Compound; Symmetry; System; Method; Remark; Result
MgBeSi; Pnma; no spin; DFT-r2SCAN; -; bulk modulus K 84 GPa
CaPt2Ge; P63/mmc; -; r2SCAN+rVV10; -; "mass per unit volume 10.84 g/cm³; decomposition energy (negative if stable) 132 meV atom⁻¹; cohesive energy (E_coh) 5.38 eV atom⁻¹; D(E_F) 0.46 per eV per atom"
HfMoSi; P-62m; -; DFT-PBE; -; E_form -0.62 eV atom⁻¹
LiCr2O4; Pmc21; transition: Curie; r2SCAN+U linear response; -; "mean-field T_C from linear-response exchange parameters 627 K; Curie-Weiss temperature from linear response 624 K; spin-wave bandwidth (linear response) 229 meV"
Sr2CoPoO6; P21/c; -; r2SCAN+U; -; E_form -2.02 eV atom⁻¹
skutterudite EuFe4P12; -; -; DFT-r2SCAN; -; calculated bandgap 0.00 eV
Cr3Pt; Pm-3n; -; DFT-PBE; -; net magnetic moment μ 0.00 μB per atom
TmIr2B; P6222; -; DFT-PBE; 4f levels left out; calculated bandgap 0.00 eV